## eta-Sn4Au(001) (space group Ccce), slab thickness = 6.7 Å
rev-vdW-DF2 results
density of states N(E) averaged over approximately EF ± 0.2 eV: 0.548 states/eV per atom

## monoclinic Al4Ni3 (space group C2/m)
PBE results
density of states N(E) averaged over approximately EF ± 0.2 eV: 0.515 states/eV per atom

## trigonal Pb3C2Ge (space group P3m1)
vdW-DF results
density of states N(E) averaged over approximately EF ± 0.2 eV: 0.235 states/eV per atom

## trigonal CuNiSb2(11-20) (space group P-3m1), slab thickness = 8.1 Å
LDA results
density of states N(E) averaged over approximately EF ± 0.2 eV: 0.435 states/eV per atom

## tetragonal TiHfN2 (space group P4/mmm)
PBEsol results
density of states N(E) averaged over approximately EF ± 0.2 eV: 0.391 states/eV per atom
mean carrier speed at the Fermi energy: 7.656 10⁵ m/s

## orthorhombic NiFe3P2(100) (space group Pmn21), slab thickness = 3.5 Å
r2SCAN results
density of states N(E) averaged over approximately EF ± 0.2 eV: 0.819 states/eV per atom
spin polarisation near the Fermi level: -18.32 %
largest local magnetic moment (spin contribution): 2.627 μ_B

## orthorhombic CuBa2O3(100) (space group Immm), slab thickness = 7.6 Å
PBE results
density of states N(E) averaged over approximately EF ± 0.2 eV: 0.229 states/eV per atom

## PdNi (space group Pmmn)
PBE results
density of states N(E) averaged over approximately EF ± 0.2 eV: 1.607 states/eV per atom
spin polarisation near the Fermi level: -80.08 %
VRH shear modulus G: 59.22 GPa
VRH Young's modulus: 159.7 GPa
largest local magnetic moment (spin contribution): 0.812 μ_B
isotropic Poisson ratio (VRH): 0.348